{"formula": "zinc-blende indium phosphide", "sg": "F-43m, no. 216", "case": "Pb atom occupying an In lattice site (Pb_In), charge +1, no free-carrier scattering", "xc": "PBEsol (partly with r2SCAN force constants) + T-matrix and Boltzmann transport", "remark": "the same calculation in r2SCAN missed its lab check on dopants that give free carriers; the defect's scattering is probably a little low", "critical defect concentration for a 10% drop in κ_L at 300 K [cm⁻³]": 4e+18, "critical defect concentration for a 50% drop in κ_L at 300 K [cm⁻³]": 9e+19}
{"formula": "4H-silicon carbide", "case": "H at an interstitial site (H_i), 4H polytype, charge -1, no free-carrier scattering, averaged over directions", "xc": "PBEsol (partly with r2SCAN force constants) + T-matrix and Boltzmann transport", "remark": "the same calculation in r2SCAN missed its lab check on dopants that give free carriers; the defect's scattering is probably a little low", "critical defect concentration for a 10% drop in κ_L at 300 K [cm⁻³]": 1.3e+19, "critical defect concentration for a 50% drop in κ_L at 300 K [cm⁻³]": 2.5e+20}
{"formula": "wurtzite aluminum nitride", "sg": "P6_3mc, no. 186", "case": "Ag atom occupying an Al lattice site (Ag_Al), charge -2, no free-carrier scattering, averaged over directions", "xc": "PBEsol (partly with r2SCAN force constants) + T-matrix and Boltzmann transport", "remark": "the same calculation in r2SCAN missed its lab check on dopants that give free carriers; the defect's scattering is probably a little low; from a small supercell, whose images affect the defect strongly", "critical defect concentration for a 10% drop in κ_L at 300 K [cm⁻³]": 2.6e+18, "critical defect concentration for a 50% drop in κ_L at 300 K [cm⁻³]": 4.4e+19}
{"formula": "alpha-alumina", "case": "Sc atom occupying an Al lattice site (Sc_Al), neutral, averaged over directions", "xc": "PBEsol (partly with r2SCAN force constants) + T-matrix and Boltzmann transport", "remark": "the same calculation in r2SCAN missed its lab check", "critical defect concentration for a 10% drop in κ_L at 300 K [cm⁻³]": 7.8e+19}
{"formula": "zinc-blende gallium arsenide", "case": "N atom occupying an As lattice site (N_As), neutral", "xc": "r2SCAN + T-matrix and Boltzmann transport", "remark": "this method missed its lab check", "critical defect concentration for a 10% drop in κ_L at 300 K [cm⁻³]": 2.4e+19, "critical defect concentration for a 50% drop in κ_L at 300 K [cm⁻³]": 4.6e+20}
{"formula": "rhombohedral indium gallium zinc oxide (ZnInGaO4)", "sg": "R3m, no. 160", "case": "Ta atom occupying a Ga lattice site (Ta_Ga), ordered model, charge +2, no free-carrier scattering, averaged over directions", "xc": "HSE06 (partly with r2SCAN force constants) + T-matrix and Boltzmann transport", "remark": "the same calculation in r2SCAN missed its lab check on dopants that give free carriers; the defect's scattering is probably a little low; the real, disordered material conducts heat much less well", "critical defect concentration for a 10% drop in κ_L at 300 K [cm⁻³]": 4.1e+19, "critical defect concentration for a 50% drop in κ_L at 300 K [cm⁻³]": 6.8e+20}
{"formula": "zinc-blende AlAs", "sg": "F-43m", "case": "C on Al's site, neutral, 1 unpaired electron", "xc": "HSE06 (partly with r2SCAN force constants) + T-matrix and Boltzmann transport", "remark": "the same calculation in r2SCAN missed its lab check; leaves out scattering by the defect's spin or reorientation; the change in the bonds probably reaches beyond the atoms calculated; from a small supercell, whose images affect the defect strongly", "critical defect concentration for a 10% drop in κ_L at 300 K [cm⁻³]": 9.6e+18, "critical defect concentration for a 50% drop in κ_L at 300 K [cm⁻³]": 1.3e+20}